First-principles data

crystal & case & functional & remark & isotropic ⁷³Ge hyperfine constant [MHz] & b(⁷³Ge) (hyperfine tensor with A∥ = a + 2b) [MHz] \\
\hline
Ge-I & interstitial Ti atom (Ti$_\text{i}$), at the measured lattice, charge +2, spin 1, about C3v symmetry, nucleus: Ge with 4 Ge at 2.43 to 2.52 Å and 1 Ti at 2.61 Å, 2.61 Å from the atom with the most spin & PBEsol on HSE06 geometries & the isotropic part lacks core polarization & 2.48 & 0.45 \\
argutite (GeO$_2$) & Au-for-Ge substitution (Au$_\text{Ge}$), charge 0, spin 1/2, about C2h symmetry, nucleus: Ge with 6 O at 1.86 to 1.91 Å, 3.47 Å from the atom with the most spin, mean of 4 alike & PBEsol on HSE06 geometries & the isotropic part lacks core polarization & -5.60 & -0.18 \\